Simulation summary

Cd3Zn3SSe5 in P3m1, #156 / WC / E_f -0.58 eV per atom
cubic AlP / PBE / E_f -0.63 eV per atom [measured: formation enthalpy = -164.4 kJ/mol (cubic, 298 K)]